Calculated properties

HSE06 predicts that Hf on Zr's site next to Mg on Zr's site in monoclinic ZrO2 (P21/c) (charge -1, spin 1/2, about C1 symmetry, nucleus: Zr with 7 O at 2.05 to 2.26 Å, 4.73 Å from the atom with the most spin) (remark: this charge is never the stable one; the isotropic part lacks core polarization) has a ⁹¹Zr anisotropic hyperfine coupling constant b (A∥ = a + 2b) of -0.78 MHz.